Simulation summary

compound & symmetry & functional & result & experimental value \\
\hline
SrRh6SbAs3 & P-6m2 & DFT (LDA) & magnetization M 0.00 μB/atom & - \\
Hg4Cd30Te & P3 & r2SCAN+rVV10 & atomic volume 22.7 Å³ per atom & - \\
AgCuMg4In2S8 & Pm & DFT (r2SCAN) & D_calc 3.45 g/cm³; energy above the convex hull of competing phases 23 meV/atom; cohesive energy per atom 3.74 eV/atom & - \\
TaS2 & P63mc & optB86b-vdW & D_calc 6.97 g/cm³; energy above the convex hull of competing phases 25 meV/atom; electronic DOS g(E_F) 0.50 per eV per atom & TaS2 (phase not stated): density 6.9 g/cm³ \\